Si (001) 2x1 (clean surface), reaction NH3(g) → NH2* + H* (dissociative adsorption) at facing atoms of two dimer rows (bare Si and bare Si), 2.36 nm² supercell by r²SCAN+rVV10 (remark: its k-points omit Γ, so the gap may be too wide; the path was followed in a higher electronic state) → calculated thin-slab band gap including surface states with the products adsorbed 0.58 eV
(0001) surface of β-Si3N4 terminated by NH2 (6.0 nm⁻²) and NH (6.0 nm⁻²), etch step (*N)2(*NH)Hf(NH2) + HF(g) + H2O(g) → (*N)2(*NH)HfF + H2O(g) + NH3(g) (HF replacing NH2, with H2O as the proton's relay; Hf in place of the reacting Si atom; the site also has a dative bond to *NH), 1.50 nm² surface cell by HSE06-D3(BJ)//r²SCAN+rVV10 (remark: the saddle covers only a later part of the step; the saddle may be that of another motion) → calculated E_gap (thin slab, incl. surface states, TS) 4.31 eV
amorphous SiO2 with 1.4 free OH per nm², etch step (*O)3Si(OH) + HF(g) + HF(g) → (*O)3SiF + HF(g) + H2O(g) (HF replacing OH, with a second HF as the proton's relay), at the Si that starts bonded to O at 1.62, O at 1.64, O at 1.64 and O at 1.66 Å, whose 1.62 Å bond breaks, 1.45 nm² cell by HSE06-D3(BJ)//r²SCAN+rVV10 (remark: one patch of a glass that a learned potential made; one site of one small amorphous model; the surface is metastable, as it has a lower form) → calculated thin-slab bandgap (before the etch step, surface states included) 6.89 eV, vacuum-referenced highest occupied eigenvalue of the slab prior to the step -8.95 eV, lowest unoccupied orbital energy of the initial slab on the absolute vacuum scale -2.05 eV
pristine anatase TiO2(101), etch step COF2(g) → COF (on 1 O and 1 Ti) + F (on 1 Ti) (COF2 breaking its C-F bond), 1.16 nm² surface cell by r²SCAN+rVV10 → calculated thin-slab bandgap (before the etch step, surface states included) 2.89 eV, calculated band gap of the thin slab with adsorbed products, including surface states 2.89 eV
H-terminated Si0.5Ge0.5(100)-(2×1) with one H per dimer atom, etch step (*Si)2SiF2 + HF(g) + H2O(g) → (*Si)SiF3 + *SiH + H2O(g) (HF breaking the Si-Si back bond, with H2O as the proton's relay; once the site has reacted with 1 HF), attack on the 2.35 Å bond of Si, initial distances to F, F, Si and Si of 1.60, 1.61, 2.34 and 2.35 Å respectively, 1.22 nm² slab cell by HSE06-D3(BJ)//r²SCAN+rVV10 (remark: its k-points omit Γ, so the gap may be too wide; one random arrangement of the alloy) → calculated thin-slab bandgap (before the etch step, surface states included) 2.11 eV, vacuum-referenced highest occupied eigenvalue of the slab prior to the step -5.45 eV, lowest unoccupied orbital energy of the initial slab on the absolute vacuum scale -3.34 eV, calculated E_gap (thin slab, incl. surface states, TS) 1.97 eV, calculated thin-slab band gap including surface states after the reaction step and removal of any gaseous product 2.21 eV, vacuum-aligned highest occupied level of the product slab, free of gaseous products -5.58 eV
unpassivated (100) surface of germanium with p(2×2)-ordered asymmetric dimers, etch step SF4(g) → F (on 1 Ge) + SF3 (on 1 Ge) (SF4 breaking its S-F bond), 1.28 nm² surface cell by HSE06-D3(BJ)//r²SCAN+rVV10 (remark: its k-points omit Γ, so the gap may be too wide) → calculated thin-slab bandgap (before the etch step, surface states included) 0.75 eV, vacuum-referenced highest occupied eigenvalue of the slab prior to the step -5.09 eV, lowest unoccupied orbital energy of the initial slab on the absolute vacuum scale -4.34 eV, calculated band gap of the thin slab with adsorbed products, including surface states 0.99 eV